crystal	symmetry	functional	remark	result
RhPd5Pt6	Immm	DFT (r2SCAN)	-	mean spins with what they induce (Rh) 1.19 μB
C1 La2 Mn2 Si2	C2/m	DFT (r2SCAN)	With all its spins parallel, the crystal lies 143 meV per spin above this order in r2SCAN, which is far more than in the model. So its spins don't follow the model, and none of these values can be relied on	mean spins with what they induce (Mn) 2.58 μB
Cd1 Cl6 K1 V1	Cc	r²SCAN+U+rVV10	-	mean spins with what they induce (V) 2 μB
Ag1 Ba1 O8 Ru2	C2/m	DFT (r2SCAN)	-	mean spins with what they induce (Ru) 1.49 μB
As1 Fe1 Mg1	P4/nmm	DFT (r2SCAN)	-	mean spins with what they induce (Fe) 2.94 μB
Ca2 Na3 O6 Tc1	C2/m	DFT (r2SCAN)	-	mean spins with what they induce (Tc) 2 μB
Ir1 O7 Pr3	Cmcm	DFT (r2SCAN)	-	mean spins with what they induce (Ir) 2 μB
BaCuO2	P3121	r²SCAN+U	-	mean spins with what they induce (Cu) 1 μB
Co1 La1 Zn2	Cmcm	DFT (r2SCAN)	-	mean spins with what they induce (Co) 0.90 μB
F9 Hg1 Na2 Rb3	P-3m1	DFT (r2SCAN)	-	mean spins with what they induce (Hg) 1.99 μB
MgPd2F8	C2/m	DFT (r2SCAN)	-	mean spins with what they induce (Pd) 1 μB
Ca2 N2 Ni1	I4/mmm	DFT (r2SCAN)	-	mean spins with what they induce (Ni) 1.87 μB
MnCrAsO6	P42nm	r²SCAN+U	-	mean spins with what they induce (Mn) 3 μB; mean spins with what they induce (Cr) 3 μB
Cr1 Mn1 O6 Te1	C2/c	r²SCAN+U	-	mean spins with what they induce (Mn) 4 μB; mean spins with what they induce (Cr) 3 μB
La2Co2Ga2N	C2/m	DFT (r2SCAN)	With all its spins parallel, the crystal lies 6.1 meV per spin above this order in r2SCAN, which is far less than in the model. So its spins don't follow the model, and none of these values can be relied on	mean spins with what they induce (Co) 1.09 μB
MnTaMoO6	P42nm	DFT (r2SCAN)	-	mean spins with what they induce (Mn) 4.71 μB; mean spins with what they induce (Mo) 1.02 μB
Cr1 F3 H6 N2	C2/m	r²SCAN+U+rVV10	-	mean spins with what they induce (Cr) 3 μB
Mo1 O6 Sn2	P42/mnm	r²SCAN+U	-	mean spins with what they induce (Mo) 2 μB
Ge2 O7 V2	C2/c	r²SCAN+U	-	mean spins with what they induce (V) 2 μB
Ir4 Si3 V1 Y2	P-4m2	DFT (r2SCAN)	-	mean spins with what they induce (V) 1.24 μB
Ir1 Mn1 Ti4	P4/mmm	DFT (r2SCAN)	-	mean spins with what they induce (Mn) 1.18 μB
Al2 Eu1 Se4	Cccm	r²SCAN+U	-	mean spins with what they induce (Eu) 6.98 μB
LiVSi2O6 clinopyroxene	C2/c	r²SCAN+U	-	mean spins with what they induce (V) 2 μB
Rh2Pt6Cu	C2/m	DFT (r2SCAN)	-	mean spins with what they induce (Rh) 1.01 μB